Computed values

GeIr6Si (space group No. 121) was studied in PBEsol, where its ΔEf equals -0.25 eV atom⁻¹.

Within MACE-MPA-0 (machine-learned potential), AlMoW (space group No. 42) is found to have a ΔEf of -0.08 eV atom⁻¹.

Within HSE06, C2GaPV4 (space group No. 187) is found to have a ΔEf of -0.76 eV atom⁻¹.

Mg4Se2Te3Zn (space group No. 119) was studied in MACE-MPA-0 (machine-learned potential), where its ΔEf equals -0.95 eV atom⁻¹.

Within PBEsol, Cu2Sc3Zr (space group No. 123) is found to have a ΔEf of -0.18 eV atom⁻¹.

Au3In3Pd2 (space group No. 189) was studied in PET-OMat-S (machine-learned potential), where its ΔEf equals -0.33 eV atom⁻¹.

Within WC, Ge2O8TiZr (space group No. 71) (remark: doubtful: it includes the strain energy of another functional's geometry) is found to have a ΔEf of -2.45 eV atom⁻¹.

LiRbS2Zn (space group No. 119) was studied in PBEsol, where its ΔEf equals -1.15 eV atom⁻¹.

Within LDA, BeMg3Se4 (space group No. 215) is found to have a ΔEf of -1.09 eV atom⁻¹.

NbSi4Ti4V (space group No. 83) was studied in AM05, where its ΔEf equals -0.82 eV atom⁻¹.

Within PET-MAD-S 1.6+D3(BJ) (machine-learned potential), AlLiPdZr (space group No. 216) is found to have a ΔEf of -0.64 eV atom⁻¹.

At5Cs2Li3 (space group No. 12) was studied in optB88-vdW, where its ΔEf equals -1.44 eV atom⁻¹.

Within RPA@PBEsol, Sc2Sn (space group No. 139) (remark: doubtful: it includes the strain energy of another functional's geometry) is found to have a ΔEf of -0.44 eV atom⁻¹.

SbSeZr (space group No. 71) was studied in HSE06, where its ΔEf equals -1.08 eV atom⁻¹.

Nb2Si4TiW (space group No. 25) was studied in PBEsol, where its ΔEf equals -0.38 eV atom⁻¹.

Hg2MgS3 (space group No. 71) was studied in r2SCAN+SOC (remark: doubtful: it includes the strain energy of another functional's geometry), where its ΔEf equals -0.58 eV atom⁻¹.